We ran r2SCAN on Sr_{Al} in zinc-blende AlP (F-43m) and found that its shortest Sr–P bond length, q = +1 is 2.81 angstrom, its Sr off-site displacement, q = +1 is 1.02 angstrom, its shortest Sr–P bond length, q = 0 is 2.71 angstrom and its Sr off-site displacement, q = 0 is 0.64 angstrom.